First-principles data

According to PBEsol, a (001)-oriented surface of chromium(II) bromide (CrBr2) in P4_2/mnm, tetragonal (3.7 Å film) has a maximum site-projected spin moment of 3.626 μB. According to HSE06, the (010) surface of Ca2Cu2Sn in C2/c (11.2 Å film) has an electronic density of states near the Fermi level (within about 0.2 eV) of 0.260 states/eV per atom. According to r²SCAN+SOC, Si substituting for Sn in AuSnSb2 in I-42d (1 in 8) has an electronic density of states near the Fermi level (within about 0.4 eV) of 0.426 states/eV per atom. According to r²SCAN, the rubidium manganese mercury chloride Rb2MnHgCl6 in R-3, rhombohedral (remark: not the ground state; doubtful) has a directionally averaged hole effective mass (harmonic mean) of 0.631 m₀. At the PET-OMat-S+D3(BJ) (machine-learned potential) level, ordered Mg0.5Zn0.5Te0.75Se0.25 in Pm, monoclinic shows a bulk modulus B0 of 45 GPa. At the HISS level, Li3VF6 in C2/c shows a calculated widest DOS gap near the Fermi level EF of 5.254 eV, a calculated highest occupied to lowest unoccupied eigenvalue gap of 5.254 eV and a maximum site-projected spin moment of 1.654 μB. At the AM05 level, SrGa2Te4 in Cccm (remark: doubtful: it includes the strain energy of another functional's geometry) shows a ΔEf of -0.7 eV per atom. At the PET-MAD-S 1.6 (machine-learned potential) level, Hf3TiZn intermetallic in Cmcm, orthorhombic shows a bulk modulus B0 of 96 GPa. According to r²SCAN+D3(BJ)-ATM, La incorporated on the Sr sublattice in strontium titanium vanadium oxide SrTiVO5 in C2/c, monoclinic (1 in 4) (remark: doubtful: it includes the strain energy of another functional's geometry) has a substitution energy of -1.0 eV. At the PBEsol level, ordered Cs0.5Rb1.5CuP in Pm, monoclinic shows a calculated widest DOS gap near the Fermi level EF of 0.923 eV and a calculated highest occupied to lowest unoccupied eigenvalue gap of 0.923 eV. At the HSE06 level, a 2D sheet of CdCl2-type cobalt(II) chloride (3 layers) shows an IP of 8.1 eV. At the mBJ level, Bi3Rh4PS4 in R3, rhombohedral shows an energy at which optical absorption first reaches 10 per micrometre of 1.216 eV, a reflectance R at λ = 589 nm of 49.29 %, a RI at 589 nm of 4.087, a 589 nm extinction coefficient of 2.522, a RI at 193 nm of 1.371 and a 193 nm extinction coefficient of 1.721.